Computed values

diamond cubic Si (No. 227), Nb interstitial defect (Nb(i)), charge +2, spin 3/2, about Td symmetry, nucleus: Si with 4 Si at 2.34 to 2.44 Å and 1 Nb at 2.49 Å, 2.49 Å from the atom with the most spin, mean of 4 alike
functional: DFT-HSE06
remark: sensitive to the k-mesh
N↑ − N↓ in the atom's Voronoi cell: 0.065 electrons
atomic s spin population ρs (PAW sphere): -0.005 electrons
atomic p spin population ρp (PAW sphere): -0.008 electrons
atomic d spin population ρd (PAW sphere): 0.018 electrons